Calculated properties

Compound  Space group  Method  Average Bader charge of Y [e]  Average Bader charge of Co [e]  Average Bader charge of Ga [e]
YCo2Ga3  Cmcm  r2SCAN  1.64  -0.52  -0.20